delafossite cuprous ferrite by HSE06 (on a learned potential's structures, which DFT didn't relax again where its forces were small, with any size correction from that potential's own relaxations, and in HSE06's lattice) -> HSE06 migration energy for vacancy-mediated Cu diffusion along the most favorable pathway 0.87 eV